Computed values

According to LAK, VRhGe [F-43m] has an electron effective mass of 0.43 m_e.